r²SCAN predicts that Rb2BrF6 in C2/m has a conduction-band density-of-states effective mass of 29 m_e, a conduction-band effective DOS at 300 K of 3.9e+21 per cm³, a gap to the next-higher conduction band in the same spin channel of 1.95 eV, a hole density-of-states effective mass of 28 m_e, a N$_{v}$ at 300 K of 3.8e+21 per cm³ and a splitting between the top valence band and the next same-spin band of 0.91 eV.

r²SCAN+rVV10 predicts that HgGa2Se2 in R-3m has a conduction-band density-of-states effective mass of 0.81 m_e, a conduction-band effective DOS at 300 K of 1.8e+19 per cm³, an energy separation between the two lowest conduction bands of 0.17 eV, a hole eff. mass of 0.36 m_e, a hole density-of-states effective mass of 1.0 m_e and a N$_{v}$ at 300 K of 2.6e+19 per cm³.

r²SCAN predicts that cubic Mg$_{6}$PdO$_{8}$ in Fm$\bar{3}$m has a conduction-band density-of-states effective mass of 1.8 m_e, a conduction-band effective DOS at 300 K of 6.1e+19 per cm³, an energy separation between the two lowest conduction bands of 0.90 eV, a hole eff. mass of 12 m_e, a hole density-of-states effective mass of 33 m_e and a N$_{v}$ at 300 K of 4.8e+21 per cm³.

r²SCAN+rVV10 predicts that GaCl2F in Pnna has a conduction-band density-of-states effective mass of 0.57 m_e, a conduction-band effective DOS at 300 K of 1.1e+19 per cm³, an energy separation between the two lowest conduction bands of 0.31 eV, a hole eff. mass of 2.9 m_e, a hole density-of-states effective mass of 12 m_e and a N$_{v}$ at 300 K of 9.9e+20 per cm³.